Computed values

At the rev-vdW-DF2 level, atomic N on the Si-terminated C49-TiSi2(021) surface (axes a < c < b, 1.2 N atoms/nm², most stable site) (remark: this method missed its lab check on pure metals; the real surface would probably be partly covered by its own adatoms) shows a N adsorbate formation energy relative to NH3(g) less 3/2 H2(g) (negative means exothermic) of -0.48 eV.
According to ωB97M-V//r2SCAN+rVV10, the reaction GaCl(g) → GaCl* (adsorption of a growth species) on clean InSb(110) (1.80 nm² cell) (remark: not checked against measurements) has an adsorbate binding energy Eb (negative if bound) of -1.01 eV.